Calculated properties

binary-encounter-Bethe (BEB) theory on Hartree-Fock orbitals with an ωB97M-V threshold run on gaseous Cu(acac)(NCMe), name: (acetonitrile)(acetylacetonato)copper (remark: not checked against measurements; its ionization threshold is unsure) finished: total electron-impact ionization cross section at 8 eV = 0.122 Å², total electron-impact ionization cross section at 10 eV = 0.730 Å², total electron-impact ionization cross section at 12 eV = 1.38 Å²
HISS run on m-HfO₂, barium–vacancy complex (Ba_Hf–Vac_O), on O bonded to 3 Hf at 2.08 Å on average, magnetization 0 μB per cell at charge -2 and 1 μB per cell at charge -3 (remark: such barriers missed their lab check, and real ones can be far lower) finished: height of the crossing point above the initial-state minimum in the configuration coordinate diagram, electron capture at q = -2 = 0.12 eV, Marcus barrier for conduction-band electron capture by the -2 charge state = 0.12 eV